DFT results

* non-crystalline HfAl2O5, one triplet O2 molecule, most favorable site in one cell, center to nearest glass atom 2.19 Å before insertion, shortest contact after insertion 2.51 Å for O–O, no thermal motion: r2SCAN+rVV10 (remark: a learned potential made the glass; the search can miss sites where the gas takes an electron or reacts) highest harmonic normal-mode frequency of the gas species with the glass network fixed 1590 cm⁻¹, 2nd highest harmonic frequency of the guest (host atoms fixed) 260 cm⁻¹, 3rd highest harmonic frequency of the guest (host atoms fixed) 230 cm⁻¹, harmonic wavenumber ν̃ of the 4th highest guest mode in a rigid glass matrix 190 cm⁻¹, harmonic wavenumber ν̃ of the 5th highest guest mode in a rigid glass matrix 180 cm⁻¹, harmonic wavenumber ν̃ of the 6th highest guest mode in a rigid glass matrix 90 cm⁻¹
* non-crystalline Y2Si2O7, one N2 molecule, at one cell's bottleneck, in a ring of 2 Y, 3 Si and 5 O atoms, centred 1.74 Å from the nearest atom of the undisturbed glass, closest contact N to O 2.35 Å, at the transition state: r2SCAN+rVV10 (remark: a learned potential made the glass; bonds of the glass change; a lower path may be missing) highest harmonic normal-mode frequency of the gas species with the glass network fixed 2410 cm⁻¹, 2nd highest harmonic frequency of the guest (host atoms fixed) 360 cm⁻¹, 3rd highest harmonic frequency of the guest (host atoms fixed) 340 cm⁻¹, harmonic wavenumber ν̃ of the 4th highest guest mode in a rigid glass matrix 270 cm⁻¹, harmonic wavenumber ν̃ of the 5th highest guest mode in a rigid glass matrix 170 cm⁻¹
* hydrogenated silicon-rich silicon nitride (SRN, a-SiN:H, H atomic fraction 13%) represented by Si52N56H16, one He atom, most stable site in a single supercell, center 2.74 Å from the nearest unperturbed host atom, shortest guest–host distance d(He–H) = 2.75 Å, static: r2SCAN+rVV10 (remark: the glass is a bond-switching model) highest harmonic normal-mode frequency of the gas species with the glass network fixed 140 cm⁻¹, 2nd highest harmonic frequency of the guest (host atoms fixed) 90 cm⁻¹, 3rd highest harmonic frequency of the guest (host atoms fixed) 80 cm⁻¹
* borophosphosilicate glass with a 3:2:14 molar ratio of boron to phosphorus to silicon (model composition Si28B6P4O75), one triplet O2 molecule, at one cell's bottleneck, in a ring of 5 Si, 3 B, 2 P and 10 O atoms, centred 2.05 Å from the nearest atom of the undisturbed glass, closest contact O to B 2.48 Å, at the transition state: r2SCAN+rVV10 (remark: the glass is a bond-switching model; the search can miss sites where the gas takes an electron or reacts) highest harmonic normal-mode frequency of the gas species with the glass network fixed 1620 cm⁻¹, 2nd highest harmonic frequency of the guest (host atoms fixed) 280 cm⁻¹, 3rd highest harmonic frequency of the guest (host atoms fixed) 220 cm⁻¹, harmonic wavenumber ν̃ of the 4th highest guest mode in a rigid glass matrix 150 cm⁻¹, harmonic wavenumber ν̃ of the 5th highest guest mode in a rigid glass matrix 130 cm⁻¹
* amorphous Ta3N5, one Ar atom, at one cell's lowest site, centred 0.55 Å from the nearest atom of the undisturbed glass, closest contact Ar to N 2.60 Å, at rest: r2SCAN+rVV10 (remark: a learned potential made the glass; bonds of the glass change; counted from a lower form of the glass) highest harmonic normal-mode frequency of the gas species with the glass network fixed 270 cm⁻¹, 2nd highest harmonic frequency of the guest (host atoms fixed) 190 cm⁻¹, 3rd highest harmonic frequency of the guest (host atoms fixed) 120 cm⁻¹
* FSG (SiOF) with 7 at.% F (modeled as Si36F8O68), one NH3 molecule, at one cell's bottleneck, in a ring of 10 Si and 10 O atoms, centred 2.28 Å from the nearest atom of the undisturbed glass, closest contact H to O 2.07 Å, at the transition state: r2SCAN+rVV10 (remark: the glass is a bond-switching model) highest harmonic normal-mode frequency of the gas species with the glass network fixed 3600 cm⁻¹, 2nd highest harmonic frequency of the guest (host atoms fixed) 3550 cm⁻¹, 3rd highest harmonic frequency of the guest (host atoms fixed) 3450 cm⁻¹, harmonic wavenumber ν̃ of the 4th highest guest mode in a rigid glass matrix 1650 cm⁻¹, harmonic wavenumber ν̃ of the 5th highest guest mode in a rigid glass matrix 1630 cm⁻¹, harmonic wavenumber ν̃ of the 6th highest guest mode in a rigid glass matrix 1150 cm⁻¹
* non-crystalline Ta2O5, one Kr atom, at one cell's bottleneck, in a ring of 6 Ta and 6 O atoms, centred 1.67 Å from the nearest atom of the undisturbed glass, closest contact Kr to O 2.55 Å, at the transition state: r2SCAN+rVV10 (remark: a learned potential made the glass; bonds of the glass change; the energy may include a settling of the glass) highest harmonic normal-mode frequency of the gas species with the glass network fixed 220 cm⁻¹, 2nd highest harmonic frequency of the guest (host atoms fixed) 160 cm⁻¹
* non-crystalline GeSe, one H2 molecule, most stable site in a single supercell, center 2.91 Å from the nearest unperturbed host atom, shortest guest–host distance d(H–Se) = 2.75 Å, static: r2SCAN+rVV10 (remark: a learned potential made the glass) highest harmonic normal-mode frequency of the gas species with the glass network fixed 4290 cm⁻¹, 2nd highest harmonic frequency of the guest (host atoms fixed) 380 cm⁻¹, 3rd highest harmonic frequency of the guest (host atoms fixed) 290 cm⁻¹, harmonic wavenumber ν̃ of the 4th highest guest mode in a rigid glass matrix 250 cm⁻¹, harmonic wavenumber ν̃ of the 5th highest guest mode in a rigid glass matrix 240 cm⁻¹, harmonic wavenumber ν̃ of the 6th highest guest mode in a rigid glass matrix 140 cm⁻¹
* non-crystalline HfO2, one triplet O2 molecule, most favorable site in one cell, center to nearest glass atom 1.98 Å before insertion, shortest contact after insertion 2.16 Å for O–O, no thermal motion: r2SCAN+rVV10 (remark: a learned potential made the glass; the search can miss sites where the gas takes an electron or reacts; the gas is partly an ion, which semilocal DFT favours; some of the gas's spin passes to the glass) highest harmonic normal-mode frequency of the gas species with the glass network fixed 1310 cm⁻¹, 2nd highest harmonic frequency of the guest (host atoms fixed) 450 cm⁻¹, 3rd highest harmonic frequency of the guest (host atoms fixed) 330 cm⁻¹, harmonic wavenumber ν̃ of the 4th highest guest mode in a rigid glass matrix 270 cm⁻¹, harmonic wavenumber ν̃ of the 5th highest guest mode in a rigid glass matrix 240 cm⁻¹, harmonic wavenumber ν̃ of the 6th highest guest mode in a rigid glass matrix 210 cm⁻¹
* amorphous SiCN:H with a hydrogen content of 21 at.% (simulation cell Si46N32C26H28), one H2O molecule, at one cell's bottleneck, in a ring of 10 Si, 6 C and 4 N atoms, centred 1.71 Å from the nearest atom of the undisturbed glass, closest contact H to H 1.60 Å, at the transition state: r2SCAN+rVV10 (remark: the glass is a bond-switching model; for the intact gas, which may also react with the glass) highest harmonic normal-mode frequency of the gas species with the glass network fixed 3700 cm⁻¹, 2nd highest harmonic frequency of the guest (host atoms fixed) 3370 cm⁻¹, 3rd highest harmonic frequency of the guest (host atoms fixed) 1620 cm⁻¹, harmonic wavenumber ν̃ of the 4th highest guest mode in a rigid glass matrix 700 cm⁻¹, harmonic wavenumber ν̃ of the 5th highest guest mode in a rigid glass matrix 510 cm⁻¹, harmonic wavenumber ν̃ of the 6th highest guest mode in a rigid glass matrix 360 cm⁻¹
* non-crystalline GeS2, one HF molecule, at one cell's lowest site, centred 3.04 Å from the nearest atom of the undisturbed glass, closest contacts H to S 2.14 Å and F to S 3.04 Å, at rest: r2SCAN+rVV10 (remark: a learned potential made the glass) highest harmonic normal-mode frequency of the gas species with the glass network fixed 3490 cm⁻¹, 2nd highest harmonic frequency of the guest (host atoms fixed) 590 cm⁻¹, 3rd highest harmonic frequency of the guest (host atoms fixed) 480 cm⁻¹, harmonic wavenumber ν̃ of the 4th highest guest mode in a rigid glass matrix 150 cm⁻¹, harmonic wavenumber ν̃ of the 5th highest guest mode in a rigid glass matrix 100 cm⁻¹, harmonic wavenumber ν̃ of the 6th highest guest mode in a rigid glass matrix 80 cm⁻¹
* a-SiO2 with OH:Si = 1:6 (Si36O75H6 cell), one NH3 molecule, at the transition state in the bottleneck of one simulation cell, centered 2.04 Å from the nearest atom of the unperturbed glass, shortest contact H···O 2.18 Å: r2SCAN+rVV10 (remark: the glass is a bond-switching model; one of the path's saddles is unconfirmed, so the barrier may be too low; a lower path may be missing) harmonic wavenumber ν̃ of the 7th highest guest mode in a rigid glass matrix 350 cm⁻¹, harmonic wavenumber ν̃ of the 8th highest guest mode in a rigid glass matrix 260 cm⁻¹, harmonic wavenumber ν̃ of the 9th highest guest mode in a rigid glass matrix 170 cm⁻¹, harmonic wavenumber ν̃ of the 10th highest guest mode in a rigid glass matrix 130 cm⁻¹